Crystal  Symmetry  Case  Functional  Result
In2CuPSe2  No. 119  Vac_P⁰, P-rich limit  r²SCAN+rVV10  defect formation energy 2.02 eV
α-germanium  -  P_Ge–Si_Ge  HSE06 hybrid DFT  net spin moment (charge +1) 0 μB
zinc-blende indium arsenide  No. 216  C_As  HSE06 hybrid DFT  transition level above valence band (0/-1) 0.02 eV; transition level below conduction band (0/-1) 0.40 eV
Cr2B (dichromium boride)  No. 140  (100) surface, terminated by half a layer of B over Cr  r2SCAN meta-GGA  tensile surface stress averaged over directions 2.2 N/m